## Sc3CuO6 (space group Pbam, no. 55)
r2SCAN meta-GGA results
ρ: 4.29 g cm⁻³
decomposition energy ΔEd (compound minus competing phases): 37 meV/atom
energy of cohesion: 6.31 eV per atom

## Fe3Co4 (space group R-3)
r2SCAN meta-GGA results
ρ: 8.43 g cm⁻³
decomposition energy ΔEd (compound minus competing phases): 12 meV/atom
energy of cohesion: 4.88 eV per atom
DOS at EF: 0.60 per eV per atom

## CsCl-type cobalt monosilicide
r²SCAN+rVV10 results
ρ: 6.89 g cm⁻³
energy of cohesion: 5.25 eV per atom
DOS at EF: 0.306 per eV per atom
expt.: CoSi (cubic, P213): density 6.6 g/cm³

## Cr2Ge (space group I4/mmm)
r2SCAN meta-GGA results
ρ: 6.78 g cm⁻³
decomposition energy ΔEd (compound minus competing phases): 57 meV/atom
energy of cohesion: 3.57 eV per atom

## RhPt3O5 (space group Pm, no. 6)
r2SCAN meta-GGA results
ρ: 11.43 g cm⁻³
decomposition energy ΔEd (compound minus competing phases): 69 meV/atom
energy of cohesion: 4.66 eV per atom
DOS at EF: 0.38 per eV per atom

## SrMo2O4 (space group P-1)
r2SCAN meta-GGA results
ρ: 6.34 g cm⁻³
decomposition energy ΔEd (compound minus competing phases): 56 meV/atom

## BaLa3As3S (space group P4/mmm)
r2SCAN meta-GGA results
ρ: 5.50 g cm⁻³
decomposition energy ΔEd (compound minus competing phases): 42 meV/atom
energy of cohesion: 5.12 eV per atom

## molybdenum dinitride (space group P-6m2, no. 187)
r2SCAN meta-GGA results
ρ: 7.23 g cm⁻³
decomposition energy ΔEd (compound minus competing phases): 47 meV/atom

## GaNiO3 (space group Ibca, no. 73)
r²SCAN+U results
ρ: 6.03 g cm⁻³

## RuScFeO5 (space group P21/c, no. 14)
r²SCAN+U results
ρ: 5.69 g cm⁻³
decomposition energy ΔEd (compound minus competing phases): 50 meV/atom

## Cs3RbPb2SnSi (space group Cc)
r²SCAN+rVV10 results
ρ: 4.85 g cm⁻³
decomposition energy ΔEd (compound minus competing phases): 63 meV/atom
energy of cohesion: 2.49 eV per atom

## Ag2InAlO4 (space group C2/m)
r2SCAN meta-GGA results
ρ: 6.82 g cm⁻³
decomposition energy ΔEd (compound minus competing phases): 57 meV/atom
energy of cohesion: 4.54 eV per atom

## Al9Fe6Ge (space group P4/nmm, no. 129)
r2SCAN meta-GGA results
ρ: 5.42 g cm⁻³
decomposition energy ΔEd (compound minus competing phases): 45 meV/atom
energy of cohesion: 4.20 eV per atom
DOS at EF: 0.25 per eV per atom

## C13Bi24 (space group P-3)
r²SCAN+rVV10 results
ρ: 8.51 g cm⁻³
energy of cohesion: 4.33 eV per atom
DOS at EF: 0.08 per eV per atom

## vanadium(IV) oxide (space group Pbcn, no. 60)
r2SCAN meta-GGA results
ρ: 4.74 g cm⁻³
decomposition energy ΔEd (compound minus competing phases): 9 meV/atom
energy of cohesion: 6.08 eV per atom
DOS at EF: 0.14 per eV per atom
expt.: VO2 (P21/c): density 4.65 g/cm³ (specific gravity), cohesive energy 5.96 eV per atom (heats of formation)

## Ba2CoFe2O7 (space group P-421m)
r²SCAN+U results
ρ: 4.73 g cm⁻³
decomposition energy ΔEd (compound minus competing phases): 63 meV/atom

## KGeSe3 (space group Cc, no. 9)
r2SCAN meta-GGA results
ρ: 3.71 g cm⁻³
energy of cohesion: 3.16 eV per atom

## Al5Au2Mg3 (space group C2, no. 5)
r2SCAN meta-GGA results
ρ: 5.45 g cm⁻³
decomposition energy ΔEd (compound minus competing phases): 23 meV/atom
energy of cohesion: 3.30 eV per atom
DOS at EF: 0.23 per eV per atom

## lithium alanate (space group Pban, no. 50)
r2SCAN meta-GGA results
ρ: 1.19 g cm⁻³
decomposition energy ΔEd (compound minus competing phases): 50 meV/atom
energy of cohesion: 2.60 eV per atom
expt.: LiAlH4 (P21/c): cohesive energy 1472.7 kJ/mol (298.15 K, atomisation enthalpy at 298 K); LiAlH4 (monoclinic, P21/c): density 0.917 g/cm³

## MnO2 (space group P-31m)
r²SCAN+U results
ρ: 5.32 g cm⁻³
expt.: MnO2 (pyrolusite (beta, rutile type), P42/mnm): density 5 g/cm³ (approximate value)

## YRh (space group Cmcm)
r2SCAN meta-GGA results
ρ: 7.57 g cm⁻³
energy of cohesion: 5.59 eV per atom
DOS at EF: 0.18 per eV per atom

## TiLaSbS6 (space group P21/c, no. 14)
r²SCAN+rVV10 results
ρ: 3.92 g cm⁻³
decomposition energy ΔEd (compound minus competing phases): 85 meV/atom
energy of cohesion: 4.62 eV per atom

## Cr4Mg2ScLiSi4 (space group P4mm, no. 99)
r2SCAN meta-GGA results
ρ: 3.51 g cm⁻³
decomposition energy ΔEd (compound minus competing phases): 106 meV/atom
energy of cohesion: 3.69 eV per atom
DOS at EF: 0.47 per eV per atom

## magnesium telluride (space group Pm-3n, no. 223)
r²SCAN+rVV10 results
ρ: 3.04 g cm⁻³
decomposition energy ΔEd (compound minus competing phases): 138 meV/atom
energy of cohesion: 3.05 eV per atom
expt.: MgTe (phase not stated): cohesive energy 571 kJ/mol, or 2.96 eV per atom (heats of formation); MgTe (wurtzite, P63mc): density 3.85 g/cm³